Computed values

SnCd₄SiO₈ (space group P2/m); DFT (PBE); mean distance between the Cd site and its first-shell neighbors: 2.321 Å
SnCd4S4Se (space group R3m); rev-vdW-DF2 (remark: doubtful: the result may have an error that comes from the set-up or the analysis); mean distance between the Cd site and its first-shell neighbors: 2.744 Å
SnCd6SeTe6 (space group Cm), on the lattice of SnGe6SeTe6; DFT (PBE) (remark: doubtful: the result may have an error that comes from the set-up or the analysis); mean distance between the Cd site and its first-shell neighbors: 3.000 Å